{"formula": "Sc3BO6", "sg": "Cmc21", "xc": "hybrid DFT (HSE06)", "calculated band gap [eV]": 5.63}
{"formula": "hexagonal ScHCl2", "sg": "P6_3/mmc", "xc": "rev-vdW-DF2", "calculated band gap [eV]": 2.98}
{"formula": "Tm2Si2O7", "sg": "C2/m", "xc": "hybrid DFT (HSE06)", "remark": "4f levels left out", "calculated band gap [eV]": 6.64}
{"formula": "hexagonal Hf2SnB", "sg": "P6_3/mmc", "xc": "DFT (r2SCAN)", "calculated band gap [eV]": 0.00}
{"formula": "calcite-type cadmium carbonate", "xc": "hybrid DFT (HSE06)", "calculated band gap [eV]": 4.74}
{"formula": "trigonal GeSb4Se4", "sg": "P-3m1", "xc": "hybrid DFT (HSE06)", "remark": "without spin-orbit coupling", "calculated band gap [eV]": 0.00}
{"formula": "monoclinic Gd5Si2BO13", "sg": "Pm", "xc": "hybrid DFT (HSE06)", "calculated band gap [eV]": 6.16}
{"formula": "tetragonal ZnGa2SnAs4", "sg": "I-42m", "xc": "hybrid DFT (HSE06)", "calculated band gap [eV]": 1.03}
{"formula": "Sr4SnO6", "sg": "R-3c", "xc": "an optimally tuned hybrid with spin-orbit coupling", "calculated band gap [eV]": 5.54}
{"formula": "monoclinic La6Rh3Ir", "sg": "P2_1/m", "xc": "r2SCAN+rVV10", "calculated band gap [eV]": 0.00}
{"formula": "tetragonal MgGa2GeN4", "sg": "I-42m", "xc": "QSGW", "calculated band gap [eV]": 4.57}
{"formula": "CdSiN2", "sg": "Pna21", "xc": "DD-r2SCANH with spin-orbit coupling", "calculated band gap [eV]": 3.33}